1. amorphous MoO3 with 4.1 OH per nm² (a model of molybdenum's native oxide), carrying the product of Ru(PhEt)(Et-chd) → Ru(PhEt)* + Et-chd, reaction Ru(PhEt)* + H2 → RuH(PhEt·H)*, 1.46 nm² of surface per supercell: rev-vdW-DF2//r²SCAN+rVV10 (remark: not checked against measurements; a lower path may exist; an approximate top, which may be no true saddle; one patch of a glass that a learned potential made; the precursor's own reaction is doubtful) ETS relative to the separated reactants 1.02 eV
2. amorphous Al2O3 with 7.2 OH per nm², reaction O-H* + WOCl4 → O-WOCl3* + HCl at a full inhibitor layer of (dimethylamino)trimethylsilane (bound by SiMe3(NMe2) + H* → SiC3H9* + C2H7N; 2.7 per nm²), 1.11 nm² cell: HSE06-D3(BJ)//r²SCAN+rVV10 (remark: not checked against measurements; one patch of a glass that a learned potential made; the slab has a lower form) ETS relative to the separated reactants 0.51 eV, energy barrier with respect to the adsorbed state 1.40 eV, shift of the transition-state energy by the inhibitor, inhibited less uninhibited surface, each at its best site 2.01 eV, reaction energy to the adsorbed products, relative to the separated reactants 0.22 eV, reaction energy between isolated reactants and isolated products 0.15 eV